Calculated properties

Compound; Symmetry; System; Theory; Remark; Result
orthorhombic IrSi; Pnma; Zn_Si, chemical potentials bounded by the elemental phases or spontaneous vacancy formation, competing compounds not considered; r2SCAN; not checked against measurements; "solution energy of Zn under Ir-rich conditions, relative to bulk Zn 0.17 eV; solution energy of Zn under Si-rich conditions, relative to bulk Zn 1.64 eV"
Zr atom dissolved interstitially in amorphous HfO₂; -; charge 0 e, most stable site in each amorphous cell, cell-averaged; HSE06 on r²SCAN geometries; "not checked against measurements; a learned potential made the glass; charge or spin leaves the guest in some cells; the glass settled further in some cells"; solution energy relative to a free zirconium atom -4.41 eV
tetragonal TiAl₃; I4/mmm; Sb_Al, most stable of the symmetry-inequivalent sites, chemical-potential limits from the pure elements or the onset of spontaneous vacancies, other compounds neglected; PBEsol on r²SCAN geometries; not checked against measurements; "solution energy of Sb under Ti-rich conditions, relative to bulk Sb -0.43 eV; solution energy of Sb under Al-rich conditions, relative to bulk Sb 0.11 eV"
K atom dissolved interstitially in amorphous Ti₄₂Si₈N₅₀; -; seeded in the largest open-volume sites and relaxed, site-averaged; RPBE on r²SCAN geometries; "not checked against measurements; a learned potential made the glass"; solution energy relative to bulk K 1.33 eV
hexagonal WC; P-6m2; Irᵢ; optB86b-vdW on r²SCAN geometries; not checked against measurements; solution energy of Ir relative to bulk Ir 11.57 eV
trigonal Ni₂Al₃; P-3m1; one N atom captured by the Ni monovacancy, N uptake from NH₃ with H₂ evolution, at a site bordered by 4 Al, counting the cost of creating the vacancy by moving one Ni to its elemental phase; PBEsol on rescaled r²SCAN geometries; not checked against measurements; "solution energy without ZPE correction 2.72 eV; energy of dissolution (r2SCAN ZPVE included) 2.30 eV"
cubic Co; Fm-3m; Arᵢ, ferromagnetic, most stable site, Ar taken from Ar gas; r²SCAN on rescaled RPBE geometries; "not checked against measurements; the small cell strains the interstitial, raising its energy; this functional tends to overestimate metals' moments"; "solution energy without ZPE correction 11.42 eV; solution energy including RPBE zero-point energy 11.48 eV"
hexagonal MoP; P-6m2; Ni_Mo; r2SCAN; not checked against measurements; solution energy of Ni relative to bulk Ni and bulk Mo 1.67 eV
hexagonal TaSi₂; P6₂22; Sb_Ta, chemical potentials bounded by the elemental phases or spontaneous vacancy formation, competing compounds not considered; optB86b-vdW on r²SCAN geometries; not checked against measurements; "solution energy of Sb under Ta-rich conditions, relative to bulk Sb 5.71 eV; solution energy of Sb under Si-rich conditions, relative to bulk Sb 4.34 eV"
hexagonal NbN; P-6m2; Geᵢ; optB86b-vdW on r²SCAN geometries; "not checked against measurements; it pushes an atom of N off its site"; solution energy of Ge relative to bulk Ge 9.40 eV
cubic Ni₃Si; Pm-3m; Sn_Ni, chemical potentials bounded by the elemental phases or spontaneous vacancy formation, competing compounds not considered; PBEsol on r²SCAN geometries; not checked against measurements; "solution energy of Sn under Ni-rich conditions, relative to bulk Sn 1.89 eV; solution energy of Sn under Si-rich conditions, relative to bulk Sn 1.18 eV"
MoN; Pnma; nitrogen-site gold; PBEsol on r²SCAN geometries; "not checked against measurements; the perfect host can distort, which makes this less sure"; dissolution energy of Au with bulk Au and N₂ as reference states 7.17 eV